Simulation summary

We ran PBE0-D3(BJ) on gaseous Ba(thd)2 (thd: 2,2,6,6-tetramethyl-3,5-heptanedionato) and found that its coordination bond length Ba-O, central atom to ligand is 2.527 angstrom, its IAO atomic charge at the Ba centre is 1.89 e and its Q_Bader of the central Ba is 1.71 e.
When a C atom (bonded to H and 2 C; C-C 1.35 to 1.46 Å; the higher in binding energy of 2 such) of gaseous 1-isopropylcyclopentadiene (iPrCpH) (free molecule) is calculated with HSE06 ΔSCF on r2SCAN+rVV10 geometries, the C 1s core-electron binding energy (CEBE) relative to vacuum after calibration to a single measured line is 290.11 eV and the C 1s core-level shift with respect to C bound to 4 H atoms in gaseous CH4 is -0.73 eV.
We ran r2SCAN+rVV10 on 1,2,4-triazole adsorbed on amorphous HfO2 surface with an OH density of 6.7 nm⁻² (simulation cell cross-section 1.19 nm²) (remark: not checked against measurements; one patch of a glass that a learned potential made) and found that its energy of molecular adsorption, with negative values meaning bound is -1.50 eV.
When the elementary step Ru(CH3)(CO)2* + * → Ru(CO)2* + CH3* on Ru(0001) is calculated with harmonic transition-state theory on rev-vdW-DF2 (remark: this method missed its lab check on barriers; no saddle, as the path falls straight to the products), the log10 k_fwd (s⁻¹) at 200 °C is 7.2, the log10 k_fwd (s⁻¹) at 300 °C is 8.2, the log10 k_fwd (s⁻¹) at 400 °C is 8.9 and the base-10 logarithm of the per-site reverse rate constant in s⁻¹ at 300 °C and unit coverages is 5.2.
When gaseous SeH(iPr) (name: hydrido(isopropyl)selenium) is calculated with ωB97M-V//ωB97X-D3(BJ) (remark: not checked against measurements; spin-contaminated; not a one-electron transition, so may not be a spectrum's first strong band; the ion is at best metastable), the anion VDE (anion is a weakly bound complex of fragments) is 2.25 eV.
When C replacing F (CF) in rhombohedral yttrium oxyfluoride is calculated with r2SCAN with HSE06 band edges (remark: an unsure finite-size correction; the host's gap may be too narrow), the E(+5/+3) - E_VBM is 2.36 eV and the E_CBM - E(+5/+3) is 4.28 eV.
When SrTiO3 perovskite ((110) layer lattice-matched to SrRuO3 by in-plane strain, space group No. 9, Cc) is calculated with r2SCAN+rVV10 (remark: not checked against measurements; its symmetry isn't settled), the average length of the bonds to strontium is 2.745 angstrom, the minimum bond length around Sr is 2.643 angstrom, the ECN of Sr is 11.6, the maximum deviation of strontium from its ideal crystallographic position is 0.06 angstrom, the average length of the bonds to titanium is 1.950 angstrom and the minimum bond length around Ti is 1.901 angstrom.
When dissociation of adsorbed SiCl2 into SiCl* and Cl* on Si-terminated t-MoSi2(112) (tetragonal) is calculated with harmonic transition-state theory on optB88-vdW//rev-vdW-DF2 (remark: the same calculation in rev-vdW-DF2 missed its lab check on barriers; the surface itself rearranges), the base-10 logarithm of the per-site reverse rate constant in s⁻¹ at 300 °C and unit coverages is 7.8.